{"compound": "film of Ni3Si(110) (Pm-3m) on TiSi(001) (Pnma), lattice match 4", "method": "r2SCAN+rVV10", "ideal work of separation [J/m²]": 4.13, "minimum distance across the interface d_min [Å]": 2.15, "contact potential Vc [eV]": 0.307}
{"compound": "film of Cu2ZnGeSe4(001) (I-42m) on InVO4(011) (Cmcm)", "method": "r2SCAN+rVV10", "ideal work of separation [J/m²]": 0.514, "minimum distance across the interface d_min [Å]": 1.97, "interface dipole potential [eV]": -0.408}
{"compound": "film of YSe(100) (Fm-3m) on LaS(100) (Fm-3m)", "method": "r2SCAN+rVV10", "ideal work of separation [J/m²]": 1.58, "minimum distance across the interface d_min [Å]": 2.75, "contact potential Vc [eV]": 0.515}
{"compound": "R-3m PtCoO2(0001) on P-6m2 WC(10-10)", "method": "r2SCAN+rVV10", "ideal work of separation [J/m²]": 6.37, "minimum distance across the interface d_min [Å]": 1.98, "contact potential Vc [eV]": -0.187}